Simulation summary

r2SCAN run on Y3GeSe2 in Immm finished: interband ε2 (3 eV) = 7.7, interband ε2 (5 eV) = 7.2